Computed values

Compound, Space group, Method, Result
Mg2MoNi9, R3m, DFT-r2SCAN, nearest-neighbour Ni–Ni distance 2.41 angstrom; nearest-neighbour Mo–Ni distance 2.52 angstrom; nearest-neighbour Mg–Ni distance 2.55 angstrom
As2Ge2Zr5, Cmce, DFT-r2SCAN, nearest-neighbour Ge–Ge distance 2.66 angstrom; nearest-neighbour Zr–As distance 2.75 angstrom
ScZnGaSi, Pmmm, DFT-r2SCAN, nearest-neighbour Sc–Si distance 2.79 angstrom; nearest-neighbour Zn–Ga distance 2.79 angstrom
PbTh, I41/amd, DFT-r2SCAN, nearest-neighbour Th–Pb distance 3.31 angstrom
MnRuTi2, P4/mmm, DFT-r2SCAN, nearest-neighbour Ti–Mn distance 2.63 angstrom; nearest-neighbour Ti–Ru distance 2.63 angstrom
Mg3YZn4, P4/mmm, DFT-r2SCAN, nearest-neighbour Mg–Zn distance 2.83 angstrom; nearest-neighbour Y–Zn distance 2.97 angstrom
Li5O4Sc, P2/m, DFT-r2SCAN, nearest-neighbour Li–O distance 1.85 angstrom; nearest-neighbour Sc–O distance 2.10 angstrom
MnNiPd3, Cmcm, DFT-r2SCAN, nearest-neighbour Mn–Pd distance 2.63 angstrom; nearest-neighbour Ni–Pd distance 2.63 angstrom
CrCo5Pt6, Immm, DFT-r2SCAN, nearest-neighbour Co–Pt distance 2.64 angstrom; nearest-neighbour Cr–Pt distance 2.67 angstrom
Y5Ir2In4, Pbam, DFT-r2SCAN, nearest-neighbour Y–Ir distance 2.79 angstrom; nearest-neighbour Ir–In distance 2.89 angstrom; nearest-neighbour Y–In distance 3.19 angstrom
AsLiOTh, P4/nmm, DFT-r2SCAN, nearest-neighbour Th–O distance 2.40 angstrom; nearest-neighbour Li–As distance 2.59 angstrom
CuF5Pb, P-1, r²SCAN+U, nearest-neighbour Cu–F distance 1.86 angstrom; nearest-neighbour Pb–F distance 2.21 angstrom
Pd3PtSe4, P42/m, DFT-r2SCAN, nearest-neighbour Pt–Se distance 2.43 angstrom; nearest-neighbour Pd–Se distance 2.47 angstrom
NpRb2S6Sc2, C2/m, r²SCAN+rVV10, nearest-neighbour Sc–S distance 2.61 angstrom; nearest-neighbour Np–S distance 2.69 angstrom; nearest-neighbour Rb–S distance 3.27 angstrom
C11H8O4, P-1, r²SCAN+rVV10, nearest-neighbour C–H distance 1.08 angstrom; nearest-neighbour C–O distance 1.21 angstrom; nearest-neighbour C–C distance 1.37 angstrom
LaPdY, P21/c, DFT-r2SCAN, nearest-neighbour Y–Pd distance 2.81 angstrom; nearest-neighbour La–Pd distance 3.01 angstrom
Sm2SeCl4, C2/c, r²SCAN+rVV10, nearest-neighbour Sm–Cl distance 2.75 angstrom; nearest-neighbour Sm–Se distance 2.88 angstrom
MnO12Re2Sr4, R-3m, r²SCAN+U, nearest-neighbour Re–O distance 1.82 angstrom; nearest-neighbour Mn–O distance 2.09 angstrom; nearest-neighbour Sr–O distance 2.66 angstrom
Br10Cd3Rb4, I4/mmm, r²SCAN+rVV10, nearest-neighbour Cd–Br distance 2.68 angstrom; nearest-neighbour Rb–Br distance 3.38 angstrom
LiTl2CmCl6, P-1, r²SCAN+rVV10, nearest-neighbour Li–Cl distance 2.50 angstrom; Cm–Cl nearest-neighbor distance 2.68 angstrom; nearest-neighbour Tl–Cl distance 3.18 angstrom
FrLiSe, P4/nmm, r²SCAN+rVV10, nearest-neighbour Li–Se distance 2.68 angstrom; nearest-neighbour Fr–Se distance 3.62 angstrom
As2GeLa4, I-42d, r²SCAN+rVV10, nearest-neighbour La–As distance 3.03 angstrom; nearest-neighbour La–Ge distance 3.05 angstrom
PtTaTi2, Ama2, DFT-r2SCAN, nearest-neighbour Ti–Ta distance 2.53 angstrom; nearest-neighbour Ti–Ti distance 2.53 angstrom; nearest-neighbour Ta–Pt distance 2.82 angstrom
CrGaRh2, P4/mmm, DFT-r2SCAN, nearest-neighbour Rh–Cr distance 2.61 angstrom; nearest-neighbour Rh–Ga distance 2.61 angstrom
BaGa2SiO6, C2/c, DFT-r2SCAN, nearest-neighbour Si–O distance 1.61 angstrom; nearest-neighbour Ga–O distance 1.84 angstrom; nearest-neighbour Ba–O distance 2.61 angstrom
PdTa2Ti5, Fmm2, DFT-r2SCAN, nearest-neighbour Ti–Ti distance 2.68 angstrom; nearest-neighbour Ti–Ta distance 2.74 angstrom; nearest-neighbour Ti–Pd distance 2.78 angstrom
AlW, Fd-3m, DFT-r2SCAN, nearest-neighbour W–Al distance 2.69 angstrom; nearest-neighbour W–W distance 2.69 angstrom
NdOs4B4, P42/n, DFT-r2SCAN, nearest-neighbour B–B distance 1.78 angstrom; nearest-neighbour Os–B distance 2.13 angstrom; nearest-neighbour Nd–B distance 2.92 angstrom
AtSeTa, F-43m, r²SCAN+rVV10, nearest-neighbour Ta–Se distance 2.54 angstrom; nearest-neighbour Ta–At distance 3.09 angstrom
layered perovskite BaLa4O15Ti4, -, DFT-r2SCAN, nearest-neighbour Ti–O distance 1.86 angstrom; nearest-neighbour La–O distance 2.45 angstrom; nearest-neighbour Ba–O distance 2.66 angstrom
Ca3Pd5Al2, P4/mbm, DFT-r2SCAN, nearest-neighbour Pd–Al distance 2.48 angstrom; nearest-neighbour Ca–Al distance 2.99 angstrom; nearest-neighbour Ca–Pd distance 3.02 angstrom
Fr2UF7, C2/c, r²SCAN+U, nearest-neighbour U–F distance 2.15 angstrom; nearest-neighbour Fr–F distance 3.05 angstrom